DFT results

Crystal & Symmetry & Theory & Remark & ω$_{max}$(Γ) [cm-1] \\
\hline
Hg2Zn4S5Se & R3m & CAM-B3LYP & without LO-TO splitting & 343 \\